Simulation summary

Within HSE06 ΔSCF on r2SCAN+rVV10 geometries, an F atom (bonded to Si of the surface; one of 2 alike) of reacted XeF2 (split into Xe (with no bond to the surface) and 2 × F (on Si)) on Si(100)-(2×1) with one NH₂ and one H coadsorbed on each dimer in a non-alternating arrangement along the row (adsorption density 0.85 nm⁻²) (remark: its lab check passed, but had no case like this; other products may be lower) is found to have a F 1s binding energy (referenced to the vacuum level of the adsorbate-free surface, calibrated to one measured line) of 689.81 eV.
Within HSE06 ΔSCF on r2SCAN+rVV10 geometries, an F atom (bonded to Si; F-Si 1.63 Å) of intact adsorbed SiF4 on bare monoclinic ZrO2(-111) (coverage 0.75 per nm²) (remark: its lab check passed, but had no case like this; at best metastable, as a reacted form is lower) is found to have a F 1s binding energy (referenced to the vacuum level of the adsorbate-free surface, calibrated to one measured line) of 690.45 eV.
Within PBEsol ΔSCF on r2SCAN+rVV10 geometries, a surface F atom (bonded to Hf; 0.5 Å below the adsorbate-free surface's top heavy atom) beside intact adsorbed AsH3 on fluorinated (1̄11) surface of monoclinic HfO₂ with 18.3 F atoms per nm² (adsorption density 0.76 nm⁻²) (remark: its lab check passed, but had no case like this; the surface is metastable, as it has a lower form; a bond of the surface opens) is found to have a F 1s binding energy (referenced to the vacuum level of the adsorbate-free surface, calibrated to one measured line) of 691.08 eV.
An F atom (bonded to Ga of the surface) of reacted hexafluorobutadiene (split into F (on Ga) and C4F5 (on Ga and O)) on bare (010)-oriented β-Ga₂O₃ surface (adsorption density 0.73 nm⁻²) was studied in r2SCAN ΔSCF on r2SCAN+rVV10 geometries (remark: its lab check passed, but had no case like this; the surface is metastable, as it has a lower form; other products may be lower), where its F 1s binding energy (referenced to the vacuum level of the adsorbate-free surface, calibrated to one measured line) equals 689.88 eV.
Within PBEsol ΔSCF on r2SCAN+rVV10 geometries, a surface F atom (bonded to Al; level with the adsorbate-free surface's top heavy atom; one of 2 alike) beside reacted SiH2Cl2 (split into ClH2Si (on Al and F) and Cl (on Al)) on F/AlN(0001) at θ = 0.75 F per surface Al (adsorption density 1.00 nm⁻²) (remark: its lab check passed, but had no case like this; the slab has an unscreened polarization field; the slab's own field lowers the top's lines by roughly 0.55 eV against the substrate's; other products may be lower) is found to have a F 1s binding energy (referenced to the vacuum level of the adsorbate-free surface, calibrated to one measured line) of 690.14 eV.
An F atom (bonded to W; F-W 1.84 Å; one of 2 alike) of intact adsorbed WF6 on bare W(110) (coverage 0.88 per nm²) was studied in r2SCAN ΔSCF on r2SCAN+rVV10 geometries (remark: its lab check passed, but had no case like this; at best metastable, as a reacted form is lower), where its F 1s core-level binding energy (CLBE, Fermi-level reference, aligned to one measured peak) equals 684.71 eV.
Within PBEsol ΔSCF on r2SCAN+rVV10 geometries, an F atom (bonded to Ga of the surface) of reacted XeF2 (split into Xe (with no bond to the surface), F (on Ga) and F (on As)) on bare In₀.₅Ga₀.₅As (110) substrate (adsorption density 0.69 nm⁻²) (remark: its lab check passed, but had no case like this; the alloy is an ordered stand-in; other products may be lower) is found to have a F 1s binding energy (referenced to the vacuum level of the adsorbate-free surface, calibrated to one measured line) of 688.08 eV.
Within r2SCAN ΔSCF on r2SCAN+rVV10 geometries, an F atom (in F6Mo; bonded to Mo; one of 3 alike) of reacted MoF6 (turned into F6MoO (with O from the slab, on Zn)) on hydroxylated wurtzite ZnO(10-10), with 3.0 terminal OH, 3.0 bridging OH and 3.0 H2O per nm² (coverage 0.75 per nm²) (remark: its lab check passed, but had no case like this; other products may be lower) is found to have a F 1s binding energy (referenced to the vacuum level of the adsorbate-free surface, calibrated to one measured line) of 689.22 eV.